{"formula": "hafnium zirconium iridium arsenide HfZrIr2As2", "sg": "P-4m2, No. 115", "xc": "r2SCAN+D3(BJ)", "ZrIrAs–HfIrAs mixing energy (F-43m endmembers as reference) [meV per atom]": -0.461}